DFT results

Calculations on Zr2Ni3Al5 in R3m with r²SCAN yield a bulk modulus of 144 GPa.